hybrid DFT (HSE06) predicts that the (010) surface of Cd4HgSeTe4 (Cm) (6.8 Å film) has a surface energy of 0.24 J/m².

DFT (LDA) predicts that the (11-20) surface of KICl2 (P63/mmc) (7.5 Å film) has a surface energy of 0.17 J/m².

r2SCAN+D3(BJ) gives a (100) slab of ordered Rb0.5Li0.5Br (Immm) (4.3 Å thick layer) a surface energy of 0.25 J/m².

DFT (r2SCAN) gives a (010) slab of lanthanum diantimonide (P2_1/c) (7.3 Å thick layer) (remark: doubtful: it includes the strain energy of another functional's geometry) a surface energy of 0.66 J/m².

PET-OMat-S (machine-learned potential) predicts that a (100) slab of CaHfIr (P4/nmm) (11.2 Å thick layer) has a surface energy of 1.08 J/m².

hybrid DFT (HSE06) gives a (001) slab of Pt5NiCu6 (Immm) (17.1 Å thick layer) (remark: doubtful: it includes the strain energy of another functional's geometry) a surface energy of 1.75 J/m².

r2SCAN+SOC predicts that a (100) slab of IrPdGe2 (Pmn2_1) (3.6 Å thick layer) has a surface energy of 1.13 J/m².

PET-OMat-S (machine-learned potential) gives a (010) slab of Cs2LiSb (Cmcm) (17.5 Å thick layer) a surface energy of 0.28 J/m².

DFT (LDA) predicts that the (110) surface of PtGaGe (F-43m) (10.5 Å film) (remark: doubtful: it includes the strain energy of another functional's geometry) has a surface energy of 1.29 J/m².

DFT (r2SCAN) gives a (001) slab of Y2Ta2C3 (C2/m) (5.4 Å thick layer) a surface energy of 2.02 J/m².

PBEsol+SOC predicts that the (001) surface of NdTeCl (P4/nmm) (8.0 Å film) has a surface energy of 0.46 J/m².

MS-PBEl gives a (101) slab of Hf4IrAs (P4/mcc) (6.3 Å thick layer) (remark: doubtful: it includes the strain energy of another functional's geometry) a surface energy of 1.85 J/m².